Ba<sub>2</sub>GePt (R3m) by r²SCAN+rVV10 (remark: metallic, and in good metals electrons carry most of the heat) -> Pugh's ratio B/G 2.92, longitudinal sound velocity 2.18 km s⁻¹, shear sound velocity 1.06 km s⁻¹, average sound speed v<sub>avg</sub> 1.19 km s⁻¹, Debye temperature 105 K, theoretical minimum κ<sub>L</sub> 0.21 W m-1 K-1
Cu<sub>3</sub>GaLa<sub>3</sub> (Cmcm) by r2SCAN (remark: metallic, and in good metals electrons carry most of the heat) -> Pugh's ratio B/G 3.43, longitudinal sound velocity 3.46 km s⁻¹, shear sound velocity 1.59 km s⁻¹, average sound speed v<sub>avg</sub> 1.79 km s⁻¹, Debye temperature 188 K, theoretical minimum κ<sub>L</sub> 0.46 W m-1 K-1
BLaPdPt<sub>3</sub> (P6/mmm) by r2SCAN (remark: metallic, and in good metals electrons carry most of the heat) -> Pugh's ratio B/G 2.58, longitudinal sound velocity 4.37 km s⁻¹, shear sound velocity 2.21 km s⁻¹, average sound speed v<sub>avg</sub> 2.48 km s⁻¹, Debye temperature 288 K, theoretical minimum κ<sub>L</sub> 0.75 W m-1 K-1
Cr<sub>3</sub>Mo<sub>4</sub> (I4/mmm) by r2SCAN (remark: metallic, and in good metals electrons carry most of the heat) -> Pugh's ratio B/G 1.58, longitudinal sound velocity 6.12 km s⁻¹, shear sound velocity 3.59 km s⁻¹, average sound speed v<sub>avg</sub> 3.98 km s⁻¹, Debye temperature 487 K, theoretical minimum κ<sub>L</sub> 1.2 W m-1 K-1
As<sub>12</sub>CaCo<sub>4</sub> (Im-3) by r2SCAN (remark: metallic, and in good metals electrons carry most of the heat) -> Pugh's ratio B/G 1.53, longitudinal sound velocity 5.65 km s⁻¹, shear sound velocity 3.34 km s⁻¹, average sound speed v<sub>avg</sub> 3.70 km s⁻¹, Debye temperature 429 K, theoretical minimum κ<sub>L</sub> 1.0 W m-1 K-1
Ni<sub>3</sub>Pr<sub>7</sub> (P6<sub>3</sub>mc) by r2SCAN (remark: metallic, and in good metals electrons carry most of the heat) -> Pugh's ratio B/G 4.47, longitudinal sound velocity 2.95 km s⁻¹, shear sound velocity 1.23 km s⁻¹, average sound speed v<sub>avg</sub> 1.39 km s⁻¹, Debye temperature 136 K, theoretical minimum κ<sub>L</sub> 0.33 W m-1 K-1
CrGa<sub>2</sub>Rh<sub>4</sub>Sc (P4/mmm) by r2SCAN (remark: metallic, and in good metals electrons carry most of the heat) -> Pugh's ratio B/G 2.33, longitudinal sound velocity 5.65 km s⁻¹, shear sound velocity 2.95 km s⁻¹, average sound speed v<sub>avg</sub> 3.31 km s⁻¹, Debye temperature 406 K, theoretical minimum κ<sub>L</sub> 1.1 W m-1 K-1
Au<sub>2</sub>Ta<sub>3</sub> (I4/mmm) by r2SCAN (remark: metallic, and in good metals electrons carry most of the heat) -> Pugh's ratio B/G 2.84, longitudinal sound velocity 4.18 km s⁻¹, shear sound velocity 2.05 km s⁻¹, average sound speed v<sub>avg</sub> 2.30 km s⁻¹, Debye temperature 264 K, theoretical minimum κ<sub>L</sub> 0.68 W m-1 K-1
Cr<sub>2</sub>MgO<sub>8</sub>Sr (P-3m1) by r2SCAN -> Pugh's ratio B/G 2.63, longitudinal sound velocity 5.64 km s⁻¹, shear sound velocity 2.83 km s⁻¹, average sound speed v<sub>avg</sub> 3.18 km s⁻¹, Debye temperature 388 K, theoretical minimum κ<sub>L</sub> 1.1 W m-1 K-1
Fe<sub>3</sub>Ta<sub>2</sub>Ti (P4/mmm) by r2SCAN (remark: metallic, and in good metals electrons carry most of the heat) -> Pugh's ratio B/G 2.03, longitudinal sound velocity 5.11 km s⁻¹, shear sound velocity 2.79 km s⁻¹, average sound speed v<sub>avg</sub> 3.11 km s⁻¹, Debye temperature 384 K, theoretical minimum κ<sub>L</sub> 1.0 W m-1 K-1
FeRu<sub>4</sub>Sc<sub>3</sub> (P4/mmm) by r2SCAN (remark: metallic, and in good metals electrons carry most of the heat) -> Pugh's ratio B/G 2.31, longitudinal sound velocity 5.69 km s⁻¹, shear sound velocity 2.98 km s⁻¹, average sound speed v<sub>avg</sub> 3.33 km s⁻¹, Debye temperature 398 K, theoretical minimum κ<sub>L</sub> 1.0 W m-1 K-1
BiOSbSr<sub>4</sub> (I4mm) by r²SCAN+rVV10 -> Pugh's ratio B/G 1.46, longitudinal sound velocity 3.85 km s⁻¹, shear sound velocity 2.30 km s⁻¹, average sound speed v<sub>avg</sub> 2.55 km s⁻¹, Debye temperature 242 K, theoretical minimum κ<sub>L</sub> 0.48 W m-1 K-1